DFT results

formula  symmetry  functional  remark  highest phonon wavenumber at q = 0 (without LO–TO splitting) [cm^-1]
ZnNi₂AsO₆  P1  r2SCAN+U  without LO-TO splitting  707